Compound	Space group	Method	Mean interband ε2 from 800 to 2500 nm
MgCu₅Au₆	Immm	r2SCAN	12
YSc₂CBi	P4/mmm	r2SCAN	18
Ir₂Pd₃	R3̄m	r2SCAN	91
Ti₃TaN₂	Cmcm	r2SCAN	26
Hf₄AlGe₇	I4̄m2	r2SCAN	37
Zr₃Sn₄Sb₂	C2	r2SCAN	41
Sr₂MgPd₃Sb₄	P4̄m2	r2SCAN	25
Ca3Ir2As4	C2/m	r2SCAN	24
Ta2CrB2	P4/mbm	r2SCAN	45
Sc₂Ta₃C₄	C2/m	r2SCAN	27
Ba₃Au₃As₂	Cmcm	r2SCAN+rVV10	9.0
Ba2AgGa3Ge4	P-4m2	r2SCAN	24
La₂RhGe	Amm2	r2SCAN	34
SrZnGaAl2	I4mm	r2SCAN	19
BaNiAl₄	Pmma	r2SCAN	30
CaTi2Ir2	I4/mmm	r2SCAN	22
Zr₃Rh₄Cu	Pmmm	r2SCAN	26
HfZr₂Ni₂AuZn₃	Amm2	r2SCAN	30
CoPt₂	Immm	r2SCAN	55
Ag₃Ti₃S₈	R3̄m	r2SCAN	11
WPt₁₂Cu₃	P4/mmm	r2SCAN	88
Pd3PtCu4	P4/mmm	r2SCAN	29
Au3Cd	I4/mmm	r2SCAN	39
Y2ScMgC	P4/mmm	r2SCAN	18
MnRhZn₂	I4/mmm	r2SCAN	13
Ti₂ZnC	P6₃/mmc	r2SCAN	29
Ti2Ni3Ir3	Pmmm	r2SCAN	43
MgVNi₂	P4/mmm	r2SCAN	35
Ti₂Bi	I4/mmm	r2SCAN	29
Sr2ScPt3As4	P-4m2	r2SCAN	21
Au5Sn	R32	r2SCAN	48
TiZn₂Al	P4/mmm	r2SCAN	21